DFT results

compound, space group, case, functional, remark, result
ZrB2, P6/mmm, Pd migration by the interstitial mechanism, RPBE on r2SCAN geometries, not checked against measurements; may not be converged with the cell's size, "formation energy of the highest transition state for Pd migration, referenced to bulk Pd 10.73 eV"
Ta, Im-3m, Li migration by the interstitial mechanism, r²SCAN, not checked against measurements, "formation energy of the highest transition state for Li migration, referenced to bulk Li 3.98 eV"
TaN, P-62m, Ni migration by the interstitial mechanism, optB86b-vdW on r2SCAN geometries, not checked against measurements; may not be converged with the cell's size, "formation energy of the highest transition state for Ni migration, referenced to bulk Ni 7.29 eV"
Hf, P63/mmc, Rh_i migration, r²SCAN, not checked against measurements, "formation energy of the highest transition state for Rh migration, referenced to bulk Rh 1.22 eV"